crystal	symmetry	case	method	remark	result
amorphous gallium-zinc oxide (1:1 Ga:Zn)	-	O atom (neighbours Ga at 1.83 Å (which has 4 O), Zn at 1.88 Å (3 O), Zn at 1.95 Å (4 O)), quenched, defect-free, sample ID 3	LAK ΔSCF on r2SCAN geometries	not checked against measurements; a learned potential made the glass	O 1s chemical shift in binding energy, referenced to the average of all O sites in the defect-free film -0.09 eV
clean (110) surface of GaAs	-	O atom (bonded to H and O, and to Ga of the surface) of intact adsorbed H2O2, adsorbate coverage of 0.74 per nm²	PBEsol ΔSCF on r2SCAN+rVV10 geometries	not checked against measurements; at best metastable, as a reacted form is lower; less sure, as electrons probably drifted into a level that the hole pulls down	O 1s binding energy shift relative to the O atom bonded to H and O in gas-phase H$_2$O$_2$ -2.30 eV
clean (111) surface of Cu$_2$O	-	O atom (bonded to H and C, and to Cu of the surface; donating an H bond to O) of intact adsorbed MeOH, adsorbate coverage of 0.81 per nm²	HSE06 ΔSCF on r2SCAN+rVV10 geometries	not checked against measurements; another termination may be more stable; the surface is metastable, as it has a lower form; includes a rearrangement of the slab	O 1s core-level shift (CLS) with respect to O bonded to H and C in gas-phase MeOH -0.15 eV
a-SiO$_2$/a-InGaZnO$_4$ stack	-	O atom (bonded to 2 Si at 1.62 Å with an angle of 123°; 4.8 Å from the defect's centre; 5.7 Å into the amorphous SiO2 from the interface) at an O vacancy (charge 0; 3.2 Å into the amorphous SiO2 from the interface) in a stack	r2SCAN ΔSCF on HSE06 geometries	atoms' shifts narrowly missed their lab check; one small model of the interface; includes this model's interface dipole	O 1s core-electron binding energy shift (ΔCEBE), zeroed at the interior average of the amorphous InGaZnO$_4$ film without the defect 1.53 eV
bixbyite In2O3	Ia-3	C on O's site next to W on In's site, charge +1, on the In site with 6 O at 2.13 to 2.23 Å, atom: O with 1 W at 1.94 Å and 3 In at 2.26 to 2.39 Å, 1.9 Å from the defect	r2SCAN ΔSCF	such values missed their lab check	E$_B$(O 1s) − E$_B$(O 1s, perfect crystal) 0.94 eV; O 1s BE shift due to initial-state effects, relative to the perfect lattice 1.06 eV; final-state contribution to the O 1s core-level shift relative to the perfect crystal -0.12 eV
orthorhombic Hf$_{0.5}$Zr$_{0.5}$O$_2$(100)/amorphous SiO$_2$ stack	-	O atom (bonded to 2 Zr at 2.01 to 2.25 Å and 1 Hf at 2.08 Å; 2.4 Å from the defect's centre; 3.1 Å into the orthorhombic Hf0.5Zr0.5O2 from the interface) at an O vacancy (charge +2; 4.5 Å into the orthorhombic Hf0.5Zr0.5O2 from the interface) in a stack	HSE06 ΔSCF	atoms' shifts narrowly missed their lab check; one small model of the interface; the alloy is an ordered stand-in; includes a wider rearrangement of the stack	E$_B$(O 1s, with defect) − E$_B$(O 1s, same atom without defect) 0.80 eV
amorphous In-Zn oxide (In:Zn = 1:5)	-	O atom (neighbours Zn at 1.91 Å (which has 4 O), In at 2.08 Å (6 O), In at 2.13 Å (6 O)), defect-free, quenched sample 5	LAK ΔSCF on r2SCAN geometries	not checked against measurements; a learned potential made the glass	O 1s chemical shift in binding energy, referenced to the average of all O sites in the defect-free film -0.48 eV
HfO$_2$/SiO$_2$/(110) Si heterostructure	-	O atom (bonded to 1 H at 0.97 Å and 2 Hf at 2.15 to 2.26 Å; bonded to the added H; 4.7 Å into the amorphous HfO2 from the SiO2/HfO2 interface nearest the channel's lower face) at interstitial H (charge +1; 5.2 Å into the amorphous HfO2 from the SiO2/HfO2 interface nearest the channel's lower face) in a stack	HSE06 ΔSCF	atoms' shifts narrowly missed their lab check; one small model of the interface; includes a wider rearrangement of the stack; includes this model's interface dipole	ΔBE of O 1s (reference: mean line inside the a-SiO$_2$ on top of the channel, defect absent) -0.14 eV
A-La$_2$O$_3$	-	Ge–F defect pair (GeLa–FO), charge +2, on the O site with 6 La at 2.73 Å, atom: O with 1 Ge at 1.78 Å and 3 La at 2.59 to 2.87 Å, 1.8 Å from the defect	r2SCAN ΔSCF	such values missed their lab check	O 1s XPS chemical shift vs. the equivalent site in the defect-free crystal 1.41 eV; ΔE$_B$(O 1s) relative to the perfect-crystal O site average 1.54 eV; initial-state component of the oxygen 1s XPS chemical shift, referenced to the same crystallographic site in the defect-free host 1.16 eV; final-state term of the O 1s CLS (referenced to the equivalent site in the defect-free bulk) 0.25 eV
In-Ga-Zn oxide (amorphous, 3:1:1 metal atomic ratio)	-	O atom (neighbours Ga at 1.93 Å (which has 5 O), Zn at 2.08 Å (5 O), In at 2.18 Å (6 O), In at 2.34 Å (6 O)), quenched, defect-free, sample ID 7	HSE06 ΔSCF on r2SCAN geometries	not checked against measurements; a learned potential made the glass	O 1s chemical shift in binding energy, referenced to the average of all O sites in the defect-free film -0.63 eV
amorphous Ga-Zn oxide (Ga:Zn = 1:2)	-	random atom, defect-free	LAK ΔSCF on r2SCAN geometries	not checked against measurements; a learned potential made the glass	XPS binding-energy shift of O 1s from the oxygen average in the defect-free film (highest value among 56 sites) 1.08 eV; 1σ scatter in ΔE$_B$(O 1s) over 56 sites 0.42 eV; average O 1s BE shift for the 12 sites with 2 Ga and 1 Zn nearest neighbors (vs. the O mean in the defect-free film) 0.10 eV; average O 1s BE shift for the 5 sites with 2 Ga and 2 Zn nearest neighbors (vs. the O mean in the defect-free film) 0.29 eV; average O 1s BE shift for the 11 sites with 1 Ga and 2 Zn nearest neighbors (vs. the O mean in the defect-free film) -0.33 eV; average O 1s BE shift for the 18 sites with 1 Ga and 3 Zn nearest neighbors (vs. the O mean in the defect-free film) 0.14 eV
bare anatase TiO2(101)	-	O atom (bonded to H and C, and to Ti of the surface; donating an H bond to O) of intact adsorbed iPrOH, coverage 0.86 per nm²	r2SCAN ΔSCF on r2SCAN+rVV10 geometries	not checked against measurements	ΔE$_B$ O 1s vs. gas-phase iPrOH O bonded to H and C 0.16 eV; initial-state part of the O 1s shift (relative to O bonded to H and C in gaseous iPrOH) 2.02 eV; final-state (screening) part of the O 1s shift (relative to O bonded to H and C in gaseous iPrOH) -1.86 eV
a-Al$_2$O$_3$/a-InGa$_3$Zn$_2$O$_8$ stack	-	O atom (bonded to 1 H at 1.00 Å, 1 Ga at 1.84 Å and 1 Zn at 2.02 Å; bonded to the added H; 0.7 Å into the amorphous InGa3Zn2O8 from the interface) at N on O's site with added H (charge +4; spin moment 2 μB; 0.4 Å into the amorphous InGa3Zn2O8 from the interface) in a stack	r2SCAN ΔSCF on HSE06 geometries	atoms' shifts narrowly missed their lab check; one small model of the interface; the mean of any spin-split line; includes a wider rearrangement of the stack; an unsure alignment	E$_B$(O 1s, with defect) − E$_B$(O 1s, same atom without defect) 1.98 eV
amorphous In-Zn oxide (In:Zn = 5:1)	-	O atom (neighbours In at 2.06 Å (which has 5 O), Zn at 2.07 Å (4 O), In at 2.22 Å (6 O), In at 2.26 Å (5 O); 2.63 Å from the defect) at interstitial H (charge -1; as H on metal; nearest metals In at 1.8 Å, In at 2.3 Å, In at 2.5 Å, In at 3.1 Å and In at 3.1 Å)	HSE06 ΔSCF on r2SCAN geometries	not checked against measurements; a learned potential made the glass; usually not the lowest form at this charge; includes a lasting rearrangement of the glass; without the cell's charged background, about 0.2 eV higher per unit of positive charge	O 1s chemical shift in binding energy, referenced to the average of all O sites in the defect-free film -0.12 eV
amorphous In-Ga oxide (In:Ga = 2:1)	-	O atom (of those within 4 Å) whose 1s level changes most at an O vacancy holding one H (charge +1)	HSE06 ΔSCF on r2SCAN geometries	not checked against measurements; a learned potential made the glass; without the cell's charged background, about 0.2 eV higher per unit of positive charge; some sites aren't minima in HSE06; some sites include a lasting rearrangement of the glass	O 1s core-level shift (CLS) averaged over the 3 sites with 4 In as bonded neighbours and referenced to the mean O binding energy in the defect-free film 0.30 eV
SiO2 on the polar faces of GaN	-	O atom (bonded to 1 H at 0.97 Å, 1 Si at 1.70 Å and 1 Ga at 1.94 Å; bonded to the added H; 1.1 Å into the amorphous SiO2 from the interface at the Ga face (0001) of GaN) at an O vacancy with added H (charge +3; 1.6 Å into the amorphous SiO2 from the interface at the Ga face (0001) of GaN) in a stack	HSE06 ΔSCF	atoms' shifts narrowly missed their lab check; one small model of the interface; atoms move off their sites; the passivant doesn't stay bonded at the defect	O 1s core-electron binding energy shift (ΔCEBE), zeroed at the interior average of the amorphous SiO$_2$ film without the defect 3.17 eV
GeO$_2$/Ge(001) interface	-	O atom (bonded to 2 Ge at 1.73 to 1.80 Å with an angle of 140°; 3.7 Å from the defect's centre; 1.8 Å into the amorphous GeO2 from the interface) at a Ge dangling bond (backed by three Ge) (charge -1; 0.6 Å into the Ge from the interface) in a stack	PBEsol ΔSCF on HSE06 geometries	atoms' shifts narrowly missed their lab check; one small model of the interface	E$_B$(O 1s, with defect) − E$_B$(O 1s, same atom without defect) -0.39 eV; O 1s ΔBE, initial-state part (with defect minus without, same atom) -0.39 eV; final-state component of the O 1s CLS vs. the same atom in the defect-free cell 0.00 eV
amorphous indium-gallium oxide (1:1 In:Ga)	-	O atom (neighbours Ga at 1.98 Å (which has 5 O), In at 2.15 Å (6 O), In at 2.17 Å (6 O), In at 2.25 Å (5 O); 2.03 Å from the defect) at an O vacancy holding one H (charge +1; as H on metal; the missing O was bonded to 2 In and 2 Ga; nearest metals Ga at 1.6 Å, In at 2.2 Å, In at 2.3 Å, Ga at 2.6 Å and Ga at 3.6 Å)	LAK ΔSCF on r2SCAN geometries	not checked against measurements; a learned potential made the glass; without the cell's charged background, about 0.2 eV higher per unit of positive charge	O 1s chemical shift in binding energy, referenced to the average of all O sites in the defect-free film 0.00 eV
amorphous In-Ga oxide (In:Ga = 1:5)	-	O atom (neighbours Ga at 1.89 Å (which has 4 O), Ga at 1.90 Å (4 O), Ga at 2.02 Å (4 O); 1.98 Å from the defect) at an O vacancy (charge 0; the missing O was bonded to 3 Ga; nearest metals Ga at 1.5 Å, Ga at 1.7 Å, Ga at 1.9 Å, Ga at 3.6 Å and Ga at 3.6 Å)	r2SCAN ΔSCF	not checked against measurements; a learned potential made the glass	O 1s chemical shift in binding energy, referenced to the average of all O sites in the defect-free film -0.16 eV
amorphous Ga-Zn oxide (Ga:Zn = 5:1)	-	O atom (of a hydroxyl; neighbours Ga at 1.83 Å (which has 4 O), Ga at 1.92 Å (3 O); H at 1.054 Å; 1.05 Å from the defect) at interstitial H (charge -1; as a hydroxyl; nearest metals Ga at 2.3 Å, Ga at 2.4 Å, Ga at 2.6 Å, Ga at 2.7 Å and Zn at 3.1 Å)	LAK ΔSCF on r2SCAN geometries	a learned potential made the glass; metals trap two of the electrons; without the cell's charged background, about 0.2 eV higher per unit of positive charge	O 1s chemical shift in binding energy, referenced to the average of all O sites in the defect-free film 0.88 eV
Al$_2$O$_3$/Si(001) interface	-	O atom (bonded to 3 Al at 1.82 to 2.11 Å; 4.7 Å from the defect's centre; 6.7 Å into the amorphous Al2O3 from the interface) at an O vacancy (charge +2; 3.8 Å into the amorphous Al2O3 from the interface) in a stack	r2SCAN ΔSCF on HSE06 geometries	atoms' shifts narrowly missed their lab check; one small model of the interface; includes a wider rearrangement of the stack; an unsure alignment; a final state kept from drawing electrons into an empty level	O 1s core-electron binding energy shift (ΔCEBE), zeroed at the interior average of the amorphous Al$_2$O$_3$ film without the defect 0.98 eV
amorphous gallium-zinc oxide (2:1 Ga:Zn)	-	O atom (neighbours Ga at 1.84 Å (which has 4 O), Ga at 1.84 Å (4 O), Ga at 1.87 Å (4 O); 3.92 Å from the defect) at an O vacancy holding one H (charge +1; as H on metal; the missing O was bonded to 2 Ga and 1 Zn; nearest metals Ga at 1.8 Å, Zn at 2.1 Å, Ga at 2.7 Å, Ga at 3.6 Å and Ga at 3.6 Å)	LAK ΔSCF on r2SCAN geometries	not checked against measurements; a learned potential made the glass; without the cell's charged background, about 0.2 eV higher per unit of positive charge	O 1s chemical shift in binding energy, referenced to the average of all O sites in the defect-free film 0.82 eV
a-Al$_2$O$_3$/a-InGaZnO$_4$ stack	-	O atom (bonded to 2 Al at 1.70 to 1.77 Å with an angle of 133°; 2.2 Å from the defect's centre; 2.2 Å into the amorphous Al2O3 from the interface) at an O vacancy (charge 0; 0.4 Å into the amorphous Al2O3 from the interface) in a stack	PBEsol ΔSCF on HSE06 geometries	atoms' shifts narrowly missed their lab check; one small model of the interface; includes a wider rearrangement of the stack; not converged with the cell's size	O 1s core-electron binding energy shift (ΔCEBE), zeroed at the interior average of the amorphous Al$_2$O$_3$ film without the defect -0.92 eV; initial-state part of ΔE$_B$(O 1s) w.r.t. the mean E$_B$ of interior sites in amorphous Al$_2$O$_3$ with the defect absent -0.44 eV
monoclinic Ga$_2$O$_3$	-	Li–C defect pair (LiGa–CO), charge +2, on the O site with 3 Ga at 1.84 to 1.94 Å, the O site with 4 Ga at 1.87 to 2.07 Å and the Ga site with 6 O at 1.94 to 2.08 Å, atom: O with 1 C at 1.30 Å, 1 Ga at 2.01 Å and 1 Li at 2.25 Å, part of the defect	r2SCAN ΔSCF	such values missed their lab check	ΔE$_B$(O 1s) relative to the perfect-crystal O site average 2.34 eV; initial-state O 1s binding-energy shift with respect to the O site average in the pristine crystal 2.02 eV; core-hole screening component of the O 1s XPS chemical shift with respect to the mean over oxygen sites in the defect-free crystal 0.32 eV
nitrided SiO2 on the polar faces of 4H-SiC	-	O atom (bonded to 2 Si at 1.63 to 1.64 Å with an angle of 127°; 2.4 Å from the defect's centre; 2.3 Å into the amorphous SiO2 from the interface at the C face (000-1) of 4H-SiC) at an O vacancy (charge 0; 1.5 Å into the amorphous SiO2 from the interface at the C face (000-1) of 4H-SiC) in a stack	HSE06 ΔSCF	atoms' shifts narrowly missed their lab check; one small model of the interface	E$_B$(O 1s, with defect) − E$_B$(O 1s, same atom without defect) -0.20 eV
clean (100) surface of TiN	-	O atom (bonded to Mo, and to Ti of the surface) of intact adsorbed MoOCl4, adsorbate coverage of 0.86 per nm²	PBEsol ΔSCF on r2SCAN+rVV10 geometries	not checked against measurements; partly dissociated, with a bond stretched by over 18%; may be in another magnetic state	O 1s binding energy shift relative to O bonded to Mo in gas-phase MoOCl$_4$ (work function of the adsorbate-free surface added) -6.64 eV
SiO$_2$/Si(110) interface	-	O atom (bonded to 2 Si at 1.60 to 1.68 Å with an angle of 124°; 3.2 Å from the defect's centre; 4.3 Å into the amorphous SiO2 from the interface) at a Si dangling bond (backed by two O and one Si) with added O (charge -1; 1.8 Å into the amorphous SiO2 from the interface) in a stack	r2SCAN ΔSCF on HSE06 geometries	atoms' shifts narrowly missed their lab check; one small model of the interface	O 1s core-electron binding energy shift (ΔCEBE), zeroed at the interior average of the amorphous SiO$_2$ film without the defect -1.47 eV
amorphous indium-zinc oxide (1:2 In:Zn)	-	O atom (neighbours Zn at 1.89 Å (which has 4 O), Zn at 1.92 Å (4 O), Zn at 2.04 Å (3 O), Zn at 2.10 Å (4 O); 2.46 Å from the defect) at an O vacancy holding one H (charge -1; as H on metal; the missing O was bonded to 4 Zn; nearest metals Zn at 1.6 Å, Zn at 1.6 Å, Zn at 1.8 Å, Zn at 2.1 Å and Zn at 3.3 Å)	r2SCAN ΔSCF	not checked against measurements; a learned potential made the glass; it may ionize in a larger cell; metals trap two of the electrons, and in HSE06 such forms are almost never as stable as charge +1; without the cell's charged background, about 0.2 eV higher per unit of positive charge	O 1s chemical shift in binding energy, referenced to the average of all O sites in the defect-free film -0.11 eV
amorphous Al2O3 on amorphous SiO2	-	O atom (bonded to 3 Al at 1.77 to 1.82 Å; 2.2 Å from the defect's centre; 2.8 Å into the amorphous Al2O3 from the interface) at an O vacancy (charge 0; 2.6 Å into the amorphous Al2O3 from the interface) in a stack	PBEsol ΔSCF on HSE06 geometries	atoms' shifts narrowly missed their lab check; one small model of the interface	O 1s core-electron binding energy shift (ΔCEBE), zeroed at the interior average of the amorphous Al$_2$O$_3$ film without the defect 0.57 eV; initial-state part of ΔE$_B$(O 1s) w.r.t. the mean E$_B$ of interior sites in amorphous Al$_2$O$_3$ with the defect absent 0.68 eV; ΔBE(O 1s), final-state component, w.r.t. avg. BE inside defect-free a-Al$_2$O$_3$ -0.11 eV
amorphous In-Ga-Zn oxide (In:Ga:Zn = 1:4:1)	-	hydroxyl's O at interstitial H (charge -1; with two electrons trapped on metals)	r2SCAN ΔSCF	a learned potential made the glass; without the cell's charged background, about 0.2 eV higher per unit of positive charge; some sites may ionize in a larger cell; some sites aren't minima in HSE06; most sites include a lasting rearrangement of the glass; most sites are probably less stable than at charge +1	mean shift in O 1s core-electron binding energy (ΔCEBE) across the 4 sites whose first coordination shell is 1 In, 1 Ga and 1 Zn, measured from the O average in the defect-free film 0.97 eV
clean (110) surface of In$_{0.5}$Ga$_{0.5}$As	-	O atom (bonded to 2 O) of intact adsorbed O3, adsorbate coverage of 0.69 per nm²	PBEsol ΔSCF on r2SCAN+rVV10 geometries	not checked against measurements; the alloy is an ordered stand-in; at best metastable, as a reacted form is lower; less sure, as electrons probably drifted into a level that the hole pulls down	core-level shift of O 1s with respect to the O bonded to 2 O in gaseous O$_3$ -9.13 eV
amorphous Si$_2$N$_2$O surface bearing 1.7 NH$_2$, 3.4 OH and 3.4 NH nm⁻²	-	O atom (bonded to C, and to Si of the surface; accepting an H bond from O) of intact adsorbed acetone, adsorbate coverage of 0.85 per nm²	PBEsol ΔSCF on r2SCAN+rVV10 geometries	not checked against measurements; one small patch, and a learned potential made the glass; the surface is metastable, as it has a lower form	core-level O 1s binding-energy shift (relative to O bonded to C in gaseous acetone) -0.96 eV